Calculated properties

According to HSE06 hybrid DFT, the B–Na complex (B_Si–Na_i) in low quartz (SiO2) (charge -1, spin 1/2, about C1 symmetry, nucleus: Si with 4 O at 1.66 to 1.75 Å, with the most spin) (remark: this charge is never the stable one; the isotropic part lacks core polarization) has an isotropic ²⁹Si hyperfine coupling a of -979 MHz and an axial ²⁹Si hyperfine coupling b (A∥ = a + 2b) of -37.5 MHz.